Simulation summary

r2SCAN molecular dynamics predicts that one impact of a neutral 25 eV Br atom on Si(100)-(2×1), with one Br on each dimer atom (incident along the normal, on a line that passes 0.93 Å from Br 2.1 Å above the top and 0.70 Å from Si at the top, slab at 0 K) (remark: not checked against measurements; one trajectory, not a mean) has a kinetic energy of the reflected Br of 0.22 eV, a share of its energy that the reflected Br keeps of 0.9 %, an exit angle of the reflected Br (from the normal) of 46 degrees and a scattering angle of the reflected Br (from its incident direction) of 134 degrees.